DFT results

| formula | space group | method | result |
|---|---|---|---|
| YAsOSe2 | P4/nmm, tetragonal | r2SCAN+rVV10 | computed Eg^dir 0.16 eV |
| ordered KBr0.2Cl0.8 | C2/m, monoclinic | r2SCAN+rVV10 | me* (DOS) 0.43 m_e; conduction band effective density of states Nc at room temperature 7.1e+18 per cm³; spacing of the two lowest CBs 1.66 eV; mh 3.4 m_e; hole density-of-states effective mass 5.6 m_e; effective density of states in the valence band at room temperature 3.3e+20 per cm³ |